r2SCAN run on paratellurite (tellurium(IV) oxide), Au_{i} (remark: this charge state isn't settled) finished: distance from the Au atom to its nearest neighbour, O (charge -3) = 2.45 Å